interstitial Ga near the a-HfO₂/a-In₃GaZn₂O₈ interface, 0.0 Å into the amorphous In3GaZn2O8 from interface 2, bonded to 4 O at charge +3, bonded to 1 Ga + 3 O at charge +1 by HSE06 (remark: one site in one model; a metastable level; the glass itself may hold the carrier; includes a wider rearrangement of the stack; not converged with the cell's size; this method missed its lab check; includes rebonding) => vertical charge transition level above the VBM of amorphous In₃GaZn₂O₈ (charge +2 → +1) 3.13 eV, ionic relaxation energy in charge state +1 after a vertical transition from charge state +2 0.96 eV, vertical charge transition level above the VBM of amorphous In₃GaZn₂O₈ (charge +1 → +2) 0.99 eV, ionic relaxation energy in charge state +2 after a vertical transition from charge state +1 1.18 eV, ΔQ (+2/+1) 17.8 amu^½ Å